Calculations on Ge on Se's site in zinc-blende ZnSe (space group F-43m) with DFT-HSE06 yield a Ge–Zn nearest-neighbour bond length for charge -1 of 2.35 Å, a Ge displacement from the ideal lattice site, charge state -1 of 0.10 Å, a Ge–Zn nearest-neighbour bond length for charge -2 of 2.32 Å and a Ge displacement from the ideal lattice site, charge state -2 of 0.05 Å.